Compound; Symmetry; Theory; Remark; Enthalpy of mixing ΔH_mix from the Cm end members Cu5Co3Ni6 and Cu5Pt3Ni6 [meV/atom]
Cu5Co2PtNi6; Cm; DFT (r2SCAN); doubtful: the cell and its end members may not have kept one structure; 11.69